Simulation summary

| Compound | Space group | Case | Functional | Remark | Result |
|---|---|---|---|---|---|
| HfSn2Se6 | R-3 | [11-20] axis strained uniaxially by +2.4% | HSE06+D3(BJ) | - | theoretical direct band gap 1.017 eV; strain energy 4.114 meV atom⁻¹; σ (uniaxial, tension positive) 2.194 GPa |
| BaGeTe2 | R-3m | - | PET-MAD-S 1.6 (machine-learned potential) | - | isotropic shear modulus μ (Hill approximation) 22.40 GPa; Hill-averaged Young's modulus 56.98 GPa; C11 66.29 GPa; C12 20.31 GPa; C13 34.12 GPa; C33 67.58 GPa |
| RuAl2 | I4/mmm | [001] axis strained uniaxially by +0.75% | HISS | - | mean atomic volume 13.5 Å3/atom |
| LaCu2Zn2 | I4/mmm | biaxially strained by +3% in the (110) plane, cell otherwise fixed | r²SCAN+D3(BJ) | - | DOS within ~0.2 eV of EF 0.641 states/eV per atom; strain energy 16.79 meV atom⁻¹; mean biaxial stress (tension positive) 4.691 GPa |
| NbNi2 | Immm | biaxial ε∥ = +2.4%, (001) plane | PBEsol | - | DOS within ~0.2 eV of EF 0.737 states/eV per atom; average Fermi velocity 3.782 10⁵ m/s; strain energy 15.96 meV atom⁻¹; mean biaxial stress (tension positive) 8.251 GPa |
| Ti2TaAl3 | P2/m | - | MACE-MPA-0 (machine-learned potential) | - | isotropic shear modulus μ (Hill approximation) 68.93 GPa; Hill-averaged Young's modulus 178.5 GPa; ν (Hill average) 0.295; polycrystalline longitudinal elastic wave velocity vl 6.244 km s⁻¹; polycrystalline transverse sound velocity 3.368 km s⁻¹; Debye temperature ΘD from the average sound velocity 441.5 K |
| In4NP3 | Amm2 | - | r²SCAN+rVV10 | - | mean atomic volume 22.7 Å3/atom |
| RhTeS2 | C2/m | +2.4% biaxial strain in the (001) plane | PBEsol | without LO-TO splitting | highest optical phonon frequency at Γ 354 cm-1 |
| HfPtNi2 | P4/mmm | - | SevenNet-0 (machine-learned potential) | - | mean atomic volume 14.2 Å3/atom |
| NbCuSe2 | P63mc | - | r2SCAN | - | formation energy -0.70 eV atom⁻¹ |
| Zr2CS MAX phase | P6_3/mmc | biaxial ε∥ = +1.5%, (10-10) plane | HSE03 | - | DOS within ~0.2 eV of EF 0.195 states/eV per atom |
| HfPd | P21/m | - | r2SCAN | - | lattice parameter a 3.298 Å; lattice parameter b 4.352 Å; length of lattice vector c 5.421 Å; density 12.80 g/cc; mean distance to the closest neighbouring atom 2.768 Å; Hf–neighbour distance averaged over the 7 closest atoms 2.814 Å |